Calculated properties

Task: estimate the DD-PBE0 on HSE06 geometries result for a substitutional tin impurity at the gallium site next to a substitutional calcium impurity at the gallium site in monoclinic gallium(III) oxide (charge state +1, total spin 1/2, Ga sites with CN = 6 (avg. Ga–O 2.00 Å) and CN = 6 (avg. 2.00 Å), point group ≈ C1).
Answer: net spin on all the Ca atoms 0.00 electrons, net spin on all the Ga atoms -0.01 electrons, net spin on all the O atoms 1.01 electrons and net spin on all the Sn atoms 0.00 electrons

Task: estimate the HSE06 result for Ca on Ga's site in wurtzite GaN (P63mc) (charge 0, spin 1/2, about Cs symmetry).
Answer: net spin on all the Ca atoms 0.04 electrons, net spin on all the Ga atoms -0.02 electrons and net spin on all the N atoms 0.98 electrons